PBEsol run on lanthanum silver mercury silicide (LaAg2HgSi) (I4mm, #107) finished: ΔH_f = -0.37 eV atom⁻¹
LDA run on hafnium gallium nitride (Hf3GaN2) (Immm, #71) (remark: doubtful: it includes the strain energy of another functional's geometry) finished: ΔH_f = -1.30 eV atom⁻¹
PBEsol run on HfSi (hafnium monosilicide) (Cmcm, #63) finished: ΔH_f = -0.90 eV atom⁻¹ [experiment: HfSi (Pnma): formation enthalpy = -142 kJ/mol, or -0.737 eV/atom (298 K)]
LDA run on intermetallic WMoPt2 (Pmmm, #47) finished: ΔH_f = -0.26 eV atom⁻¹
LDA run on Ba3B2Ti3O12 (P-62m, #189) (remark: doubtful: it includes the strain energy of another functional's geometry) finished: ΔH_f = -3.44 eV atom⁻¹
PBEsol run on Ga7NSb6 (I-4m2, #119) finished: ΔH_f = 0.02 eV atom⁻¹
PET-OMAD-S (machine-learned potential) run on intermetallic Nb3Rh (Fm-3m, #225) finished: ΔH_f = -0.21 eV atom⁻¹
HSE06 run on intermetallic TiMoAuAl (Pmmm, #47) (remark: doubtful: it includes the strain energy of another functional's geometry) finished: ΔH_f = -0.40 eV atom⁻¹
PBEsol+D3(BJ) run on MgZnPb2As4 (I-4) finished: ΔH_f = 0.06 eV atom⁻¹
HSE06+D3(BJ) run on tin rhenium sulfide (SnReS4) (R3m, #160) finished: ΔH_f = -0.30 eV atom⁻¹
LAK run on magnesium rhodium boride (MgRh3B) (Pm-3m, #221) finished: ΔH_f = -0.42 eV atom⁻¹
r²SCAN+SOC run on intermetallic HfAu2Mg (P4/mmm, #123) finished: ΔH_f = -0.56 eV atom⁻¹
HSE06 run on Sc5AlN6 (P-3m1) (remark: doubtful: it includes the strain energy of another functional's geometry) finished: ΔH_f = -1.96 eV atom⁻¹
PBEsol run on Ba4SbSe2Br (I4/mmm, #139) finished: ΔH_f = -1.81 eV atom⁻¹
vdW-DF-cx run on intermetallic VNi2Zn (P4/mmm, #123) (remark: doubtful: it includes the strain energy of another functional's geometry) finished: ΔH_f = -0.28 eV atom⁻¹
MACE-MPA-0 (machine-learned potential) run on intermetallic TiNb2Mn (Immm, #71) finished: ΔH_f = -0.10 eV atom⁻¹